Computed values

According to r²SCAN+rVV10, the initially bare monoclinic ZrO2 (-111) surface after exchanging 5.3 O nm⁻² for 2 Cl apiece (1.33 nm^2 surface supercell) (remark: a rebuilt layer, which a real surface needn't reach; from a provisional projection) has a mean Cl-Zr ICOHP (added Cl bonded to 2 Zr) of -3.21 eV and a mean Cl-Zr bond order ICOBI (added Cl bonded to 2 Zr) of 0.51.